First-principles data

F-43m InAs(110) on P63/mmc LiO(11-20)
functional: r2SCAN+rVV10
work of separation (WoS): 0.63 J m-2
closest atomic contact across the interface: 2.26 Å
interface dipole barrier: 1.46 eV

P4/nmm lithium hydroxide (001)/Fd-3m silicon (100)
functional: r2SCAN+rVV10
work of separation (WoS): 0.20 J m-2
closest atomic contact across the interface: 2.48 Å
interface dipole barrier: -0.78 eV

lithium phosphate (010) with an indium (101) overlayer
functional: r2SCAN+rVV10
remark: this method failed a lab check: a work of adhesion's change between two substrates
interfacial cleavage energy: 0.37 J m-2
W_adh (upper limit 2 × metal surface energy): 0.37 J m-2
contact angle (CA): 106 °

zinc oxide (11−20) with a lead (111) overlayer
functional: r2SCAN+rVV10
remark: this method failed a lab check: a work of adhesion's change between two substrates
interfacial cleavage energy: 0.73 J m-2
W_adh (upper limit 2 × metal surface energy): 0.73 J m-2
contact angle (CA): 56 °